Calculated properties

C_O + H near the interface of amorphous HfO2 on amorphous InGa3Zn2O8, in the amorphous HfO2, 0.1 Å away from interface 1; HSE06 hybrid DFT (remark: one site in one model; its depth differs with its charge); total spin moment in charge state +5: 0.00 Bohr magnetons
N-on-O substitution close to the Al2O3/Al0.25Ga0.75N(0001) heterointerface, amorphous Al2O3 side of interface 1, 0.7 Å in, Al0.25Ga0.75N Ga face (0001), bonded to 2 Al + 1 Ga; HSE06 hybrid DFT (remark: one site in one model); total spin moment in charge state +3: 0.00 Bohr magnetons; nearest-neighbour distance of the N atom (N–N), q = +3: 1.245 Å; partial charge of the nitrogen atom from intrinsic atomic orbitals, charge state +3: -0.26 e; peak single-atom spin from Hirshfeld population analysis, on N, in the +3 charge state: 0.15 Bohr magnetons
one Se atom on free-standing monolayer 1H-WS2 with two S vacancies, one in each face and as close as they can be, at the transition state for passing through; RPBE-D3(0) on r2SCAN+rVV10 geometries (remark: bonds of the sheet break open); total spin magnetic moment: 2 Bohr magnetons
C-site N near the boundary between SiO2 and polar-face 4H-SiC, 4H-SiC(0001)/SiO2, Si face, interface 1, 1.5 Å inside the SiC, site coordination 4 Si; HSE06 hybrid DFT (remark: one site in one model); total spin moment in charge state -1: 0.00 Bohr magnetons; shortest bond length of the N atom, to Si, charge state -1: 1.741 Å; partial charge of the nitrogen atom from intrinsic atomic orbitals, charge state -1: -1.07 e
oxygen interstitial (O_i) in the vicinity of the interface between HfO2/SiO2 and Si0.75Ge0.25(001) coherently strained to silicon, located 0.9 Å into the amorphous SiO2 film from interface 1, the upper (001) Si0.75Ge0.25 surface, attached to 2 Si at charge 0 and to 2 Si at charge -2; HSE06 hybrid DFT (remark: one site in one model; the defect moves or rebonds away from this site; its depth differs with its charge); total spin moment in charge state -2: 0.00 Bohr magnetons; shortest bond length of the O atom, to Si, charge state -2: 1.585 Å; partial charge of the oxygen atom from intrinsic atomic orbitals, charge state -2: -0.92 e
interstitial Ga near the interface of amorphous SiO2 on amorphous InGaZnO4 (model 2), 2.3 Å from interface 2 in a-SiO2, bonded to 4 O for q = +3 and to 1 O for q = +1; HSE06 hybrid DFT (remark: one site in one model; its depth differs with its charge); total spin moment in charge state +2: 1 Bohr magnetons; shortest bond length of the Ga atom, to O, charge state +2: 1.961 Å; partial charge of the gallium atom from intrinsic atomic orbitals, charge state +2: 0.80 e; peak single-atom spin from Hirshfeld population analysis, on Ga, in the +2 charge state: 0.55 Bohr magnetons
oxygen interstitial close to the amorphous HfO2/amorphous InGaZnO4 interface, 3.2 Å into the amorphous HfO2 from interface 2, bonded to 1 Hf + 1 O at charge +2, bonded to 1 Ga + 2 In + 1 Zn at charge -2; HSE06 hybrid DFT (remark: one site in one model; its depth differs with its charge); total spin moment in charge state +2: 0.00 Bohr magnetons; nearest-neighbour distance of the O atom (O–O), q = +2: 1.418 Å; partial charge of the oxygen atom from intrinsic atomic orbitals, charge state +2: -0.46 e
missing O atom near the interface of amorphous ZrO2 with amorphous SiO2, 5.7 Å deep in the a-ZrO2 layer measured from interface 2, bonded to 3 Zr; HSE06 hybrid DFT (remark: one site in one model); total spin moment in charge state +2: 0.00 Bohr magnetons; shortest Zr–Zr internuclear distance across the vacancy with defect charge q = +2: 3.39 Å
an O vacancy with added H near the interface of monoclinic HfO2(001) on amorphous SiO2, 6.2 Å into the amorphous SiO2 from interface 1; HSE06 hybrid DFT (remark: one site in one model); total spin moment in charge state -1: 0.00 Bohr magnetons; shortest bond length of the H atom, to Si, charge state -1: 1.456 Å; partial charge of the hydrogen atom from intrinsic atomic orbitals, charge state -1: -0.18 e
As dangling bond (back-bonded to two Ga and one In) with added Cl near the Al2O3/In0.5Ga0.5As(110) interface, interface 1 (upper (110) face of In0.5Ga0.5As under Al2O3), 0.6 Å into In0.5Ga0.5As; HSE06 hybrid DFT (remark: one site in one model; the passivant doesn't stay bonded at the defect; the defect moves or rebonds away from this site; its depth differs with its charge); total spin moment in charge state -1: 1 Bohr magnetons; shortest bond length of the Cl atom, to Al, charge state -1: 2.243 Å; partial charge of the chlorine atom from intrinsic atomic orbitals, charge state -1: -0.22 e; peak single-atom spin from Hirshfeld population analysis, on As, in the -1 charge state: 0.67 Bohr magnetons
near-interface V_O, amorphous Al2O3 on 1L MoS2, 4.4 Å deep in the a-Al2O3 layer measured from interface 1, bonded to 3 Al; HSE06+D3(BJ) (remark: one site in one model); total spin moment in charge state +1: 1 Bohr magnetons; shortest Al–Al internuclear distance across the vacancy with defect charge q = +1: 3.08 Å; peak single-atom spin from Hirshfeld population analysis, on Al, in the +1 charge state: 0.33 Bohr magnetons
one helium atom on suspended defect-free monolayer 1H-MoTe2, in-pore energy minimum; RPBE-D3(0) on r2SCAN+rVV10 geometries; total spin magnetic moment: 0.00 Bohr magnetons; largest antiparallel atomic moment, magnitude in the PAW sphere: 0.72 Bohr magnetons; largest local magnetic moment (magnitude, within the PAW sphere): 0.72 Bohr magnetons
oxygen vacancy with an added fluorine atom near the interface of Al2O3 deposited on GaN(0001), interface 1, GaN (0001) (Ga face)/amorphous Al2O3, d = 1.1 Å into the Al2O3; HSE06 hybrid DFT (remark: one site in one model); total spin moment in charge state +1: 0.00 Bohr magnetons; shortest bond length of the F atom, to Al, charge state +1: 1.899 Å; partial charge of the fluorine atom from intrinsic atomic orbitals, charge state +1: -0.48 e
Si dangling bond (backed by three O) with Sb in place of the Si near the interface of SiO2 on Si(110), in the amorphous SiO2, 4.3 Å away from interface 2; HSE06 hybrid DFT (remark: one site in one model); total spin moment in charge state 0: 0.00 Bohr magnetons; shortest bond length of the Sb atom, to O, charge state 0: 1.906 Å; partial charge of the antimony atom from intrinsic atomic orbitals, charge state 0: 1.58 e
one hydrogen atom on suspended defect-free monolayer 1H-WS2, TS geometry for crossing the membrane; RPBE-D3(0) on r2SCAN+rVV10 geometries (remark: bonds of the sheet break open); total spin magnetic moment: 1 Bohr magnetons
Pt adatom on free-standing monolayer GaSe; HSE06 hybrid DFT (remark: such sites, shapes and spins missed their lab check); total spin moment, charge state -1: 1 Bohr magnetons; nearest-neighbour Pt–Ga distance in charge state -1: 2.38 Å; h_Pt above the outer atomic plane (q = -1): 0.04 Å; Bader charge of the Pt atom in charge state -1: -0.46 e; total spin moment, charge state -2: 0.0 Bohr magnetons; nearest-neighbour Pt–Se distance in charge state -2: 2.41 Å
Ga vacancy near the SiO2 interface on both polar faces of Al0.25Ga0.75N, Al0.25Ga0.75N (000-1) N-face against SiO2, interface 2, 1.2 Å into Al0.25Ga0.75N, site bonded to 4 N; HSE06 hybrid DFT (remark: one site in one model); total spin moment in charge state +2: 1 Bohr magnetons; shortest N–N internuclear distance across the vacancy with defect charge q = +2: 1.16 Å; peak single-atom spin from Hirshfeld population analysis, on N, in the +2 charge state: 0.55 Bohr magnetons
S_O near the a-HfO2/monolayer MoS2 interface, 1.4 Å deep in the a-HfO2 layer measured from interface 2, bonded to 4 Hf; HSE06+D3(BJ) (remark: one site in one model); total spin moment in charge state +2: 0.00 Bohr magnetons; shortest bond length of the S atom, to O, charge state +2: 1.672 Å; partial charge of the sulfur atom from intrinsic atomic orbitals, charge state +2: 0.11 e
•As≡Ga3 dangling bond with an added Cl, near the interface of HfO2 on GaAs(110), 1.1 Å into the GaAs from interface 2, lower (110) face of GaAs against HfO2; HSE06 hybrid DFT (remark: one site in one model; the passivant doesn't stay bonded at the defect; the defect moves or rebonds away from this site; its depth differs with its charge); total spin moment in charge state -1: 1 Bohr magnetons; shortest bond length of the Cl atom, to Hf, charge state -1: 2.543 Å; partial charge of the chlorine atom from intrinsic atomic orbitals, charge state -1: -0.32 e; peak single-atom spin from Hirshfeld population analysis, on As, in the -1 charge state: 0.64 Bohr magnetons
interstitial Sb solute atom in amorphous Si:H with c_H = 10 at.%, charge state +1, averaged over cells; r2SCAN meta-GGA (remark: a learned potential made the glass; a saddle is unconfirmed); total spin moment at the transition state (TS) of the hop: 0.0 Bohr magnetons; first-neighbor distance of Sb at the saddle point for migration: 2.27 Å; host strain energy at the saddle point of the hop: 1.39 eV
hydrogen interstitial close to the amorphous HfO2/amorphous Al2O3 interface, on the a-Al2O3 side, 1.1 Å from interface 1, bonds: 1 O at charge +1, 1 Al and 1 Hf at charge -1; HSE06 hybrid DFT (remark: one site in one model); total spin moment in charge state -1: 0.00 Bohr magnetons; shortest bond length of the H atom, to Al, charge state -1: 1.867 Å; partial charge of the hydrogen atom from intrinsic atomic orbitals, charge state -1: -0.28 e
an O vacancy near the interface of GeO2 on Ge(111), 2.3 Å into the amorphous GeO2 from interface 1, at a site bonded to 2 Ge; HSE06 hybrid DFT (remark: one site in one model; the carrier is trapped on other atoms nearby); total spin moment in charge state -2: 0.00 Bohr magnetons; shortest Ge–Ge internuclear distance across the vacancy with defect charge q = -2: 3.45 Å
Ga_Hf near the a-HfO2/a-In3GaZn2O8 interface, 1.4 Å deep in the a-HfO2 layer measured from interface 1, bonded to 6 O; HSE06 hybrid DFT (remark: one site in one model); total spin moment in charge state 0: 1 Bohr magnetons; shortest bond length of the Ga atom, to O, charge state 0: 1.869 Å; partial charge of the gallium atom from intrinsic atomic orbitals, charge state 0: 1.06 e; peak single-atom spin from Hirshfeld population analysis, on O, in the 0 charge state: 0.85 Bohr magnetons
interstitial hydrogen near the Si2N2O/Si(001) heterointerface, 0.5 Å from interface 1 into the Si, q = +1: bonded to 1 Si, q = -1: bonded to 1 Si; HSE06 hybrid DFT (remark: one site in one model); total spin moment in charge state 0: 1 Bohr magnetons; shortest bond length of the H atom, to Si, charge state 0: 1.518 Å; partial charge of the hydrogen atom from intrinsic atomic orbitals, charge state 0: -0.12 e; peak single-atom spin from Hirshfeld population analysis, on Si, in the 0 charge state: 0.38 Bohr magnetons
interstitial W solute atom in amorphous Si:H with c_H = 10 at.%, q = +1, average of the lowest-energy sites of the cells; r2SCAN meta-GGA (remark: a learned potential made the glass; charge or spin leaves the guest in some cells); total magnetic moment: 1 Bohr magnetons
V_N–O complex near the interface of SiO2 with Si3N4, in the amorphous Si3N4, 1.8 Å away from interface 1; HSE06 hybrid DFT (remark: one site in one model); total spin moment in charge state 0: 1 Bohr magnetons; shortest bond length of the O atom, to Si, charge state 0: 1.640 Å; partial charge of the oxygen atom from intrinsic atomic orbitals, charge state 0: -0.90 e; peak single-atom spin from Hirshfeld population analysis, on Si, in the 0 charge state: 0.47 Bohr magnetons
N on Si's site near the interface of pseudomorphic Si0.75Ge0.25 on Si(001), interface 1, 3.1 Å into Si0.75Ge0.25, 4×Si coordination; HSE06 hybrid DFT (remark: one site in one model); total spin moment in charge state 0: 1 Bohr magnetons; shortest bond length of the N atom, to Si, charge state 0: 1.828 Å; partial charge of the nitrogen atom from intrinsic atomic orbitals, charge state 0: -0.96 e; peak single-atom spin from Hirshfeld population analysis, on Si, in the 0 charge state: 0.48 Bohr magnetons
Si on Ga's site with added H near the interface of Si3N4 on the polar faces of GaN, 5.9 Å into the GaN from interface 1, the Ga face, (0001), of GaN against Si3N4; HSE06 hybrid DFT (remark: one site in one model); total spin moment in charge state 0: 0.00 Bohr magnetons
interstitial H near the interface of SiO2 on relaxed Si0.5Ge0.5(001), depth 8.6 Å in Si0.5Ge0.5 (interface 1), 2-fold Si coordination for q = +1, 1-fold for q = -1; HSE06 hybrid DFT (remark: one site in one model); total spin moment in charge state +1: 0.00 Bohr magnetons; shortest bond length of the H atom, to Si, charge state +1: 1.601 Å; partial charge of the hydrogen atom from intrinsic atomic orbitals, charge state +1: -0.14 e
an O vacancy near the interface of SiO2 on relaxed Si0.75Ge0.25(001), 3.1 Å into the amorphous SiO2 from interface 1, at a site bonded to 2 Si; HSE06 hybrid DFT (remark: one site in one model); total spin moment in charge state +1: 1 Bohr magnetons; shortest Si–Si internuclear distance across the vacancy with defect charge q = +1: 4.25 Å; peak single-atom spin from Hirshfeld population analysis, on Si, in the +1 charge state: 0.67 Bohr magnetons
missing O atom near the interface of amorphous ZrO2 with amorphous Al2O3, 0.6 Å deep in the a-ZrO2 layer measured from interface 1, bonded to 3 Zr; HSE06 hybrid DFT (remark: one site in one model); total spin moment in charge state +1: 1 Bohr magnetons; shortest Zr–Zr internuclear distance across the vacancy with defect charge q = +1: 3.52 Å; peak single-atom spin from Hirshfeld population analysis, on Zr, in the +1 charge state: 0.46 Bohr magnetons
Sn on Ga's site with added H near the interface of amorphous SiO2 on β-Ga2O3(-201), at a depth of 2.6 Å inside the β-Ga2O3, measured from interface 1; HSE06 hybrid DFT (remark: one site in one model); total spin moment in charge state 0: 0.00 Bohr magnetons